1. CrLuO2 (P2/c, monoclinic): r2SCAN+U mean Bader charge on lutetium atoms 2.18 e, mean Bader charge on chromium atoms 0.71 e, mean Bader charge on oxygen atoms -1.45 e
2. BiYbBr6 (R3, rhombohedral): r2SCAN+rVV10 Bader volume averaged over Yb sites 14.7 Å^3, Bader volume averaged over Bi sites 21.8 Å^3, Bader volume averaged over Br sites 38.6 Å^3
3. V2MnB2 (Immm): r2SCAN 3d-projected local density of states at the Fermi level per eV per vanadium atom 0.70, 3d-projected local density of states at the Fermi level per eV per manganese atom 0.91, 2p-projected local density of states at the Fermi level per eV per boron atom 0.082
4. GdCu3Fe4O12 (Im-3): r2SCAN+U gadolinium electric field gradient (Vzz) 0.00 ×10²¹ V/m², copper electric field gradient (Vzz) -13.1 ×10²¹ V/m², ηQ(Cu) 0.29, unsigned quadrupole coupling constant (QCC) of Cu 69.8 MHz, highest Cu NQR frequency 35.4 MHz, iron electric field gradient (Vzz) -0.76 ×10²¹ V/m²
5. Ru4Zr3Sb (R-3m, rhombohedral): r2SCAN occupation n_4d per Zr atom 2.9, Zr 4d-band center vs. EF (occupied states) -3.32 eV, occupation n_4d per Ru atom 7.5, Ru 4d-band center vs. EF (occupied states) -3.01 eV, occupation n_5s per Sb atom 1.4, Sb 5s-band center vs. EF (occupied states) -11.41 eV
6. FeAcSbO6 (P-31c, trigonal): r2SCAN+U depth of the opposite-spin VBM below the overall VBM 0.94 eV, absolute difference between majority- and minority-spin CBM energies 1.50 eV
7. Ca2YZn (P4mm): r2SCAN bulk elastic modulus 30 GPa
8. Nb2TaTi (P4/mmm, tetragonal): r2SCAN interband ε2 at 3 eV 17, interband ε2 at 5 eV 16
9. Hf4C3 (R-3m, rhombohedral): r2SCAN Bader volume averaged over Hf sites 14.4 Å^3, Bader volume averaged over C sites 14.0 Å^3
10. C15H15N3O5Zn (P-1, triclinic): r2SCAN+rVV10 mean atomic volume 9.2 Å^3/atom
11. IrBa5Sb2 (Pnma, orthorhombic): r2SCAN+rVV10 Bader volume averaged over Ba sites 31.1 Å^3, Bader volume averaged over Ir sites 42.4 Å^3, Bader volume averaged over Sb sites 53.4 Å^3
12. C24H24Cl2CuN8O10 (P-1, triclinic): r2SCAN+rVV10 occupation n_3d per Cu atom 9.3, centroid of the occupied Cu 3d PDOS (E_VBM = 0) -1.99 eV, occupation n_2p per C atom 2.7, centroid of the occupied C 2p PDOS (E_VBM = 0) -5.22 eV, occupation n_2p per O atom 4.7, centroid of the occupied O 2p PDOS (E_VBM = 0) -3.59 eV
13. lead monoxide (Cmcm, orthorhombic): r2SCAN+rVV10 E_form -1.22 eV atom⁻¹; vs lab value: PbO (phase not stated): formation enthalpy = -52.46 kcal/mol (291 K)
14. La4Se3 (R-3m, rhombohedral): r2SCAN+rVV10 bare conduction-electron plasma energy Ep 2.41 eV, smallest eigenvalue of the unscreened plasma frequency tensor 1.07 eV, lowest bulk plasmon energy 11.34 eV, plasmonic quality factor −ε1/ε2 at 633 nm 0.34, solar absorptance of an opaque sample 49 %, visible transmittance T_vis at a film thickness of 10 nm 63 %
15. IrRuZrY (P4mm, tetragonal): r2SCAN real part ε1 of the complex permittivity for 633 nm light -2.9, imaginary part of the dielectric constant at a wavelength of 633 nm 16
16. Cr4MgCu2S8 (R-3m, rhombohedral): r2SCAN shifted to the HSE06 gap ordinary index no at 589 nm (E ⊥ c) 3.53, refractive index at 589 nm for light polarized along c 3.65
17. Zr4Ru3Ir (Pmmm): r2SCAN 4d-projected local density of states at the Fermi level per eV per zirconium atom 0.35, 4d-projected local density of states at the Fermi level per eV per ruthenium atom 0.49, 5d-projected local density of states at the Fermi level per eV per iridium atom 0.49
18. MnNbTa4 (P4/mmm, tetragonal): r2SCAN absorption cross section per unit volume of a small sphere in water from 400 to 700 nm 12 μm²/μm³, absorption cross section per unit volume of a small sphere in water from 700 to 1350 nm 4.7 μm²/μm³
19. PuTl4Se4 (C2/m, monoclinic): HSE06 calculated bandgap energy 0.51 eV
20. Sn(BF4)F (Cc): r2SCAN+rVV10 occupation n_2p per F atom 5.5, centroid of the occupied F 2p PDOS (E_VBM = 0) -4.13 eV
21. SnPd4La2P3 (P-4m2, tetragonal), 119Sn Mössbauer spectrum: r2SCAN tin isomer shift referenced to SnO2 or CaSnO3 2.13 mm/s, quadrupole splitting (QS) at the Sn site 1.95 mm/s, tin electric field gradient (Vzz) -23.6 ×10²¹ V/m², ηQ(Sn) 0.00
22. Al8ScY3 (P3m1, trigonal): r2SCAN real part ε1 of the complex permittivity for 633 nm light 3.3, imaginary part of the dielectric constant at a wavelength of 633 nm 29
23. InBi2K3S6 (C2/m, monoclinic): r2SCAN Eg (r2SCAN, no SOC) 2.14 eV
24. In2NiY (Cmcm, orthorhombic): r2SCAN C44 55.8 GPa, C55 81.9 GPa, C66 38.9 GPa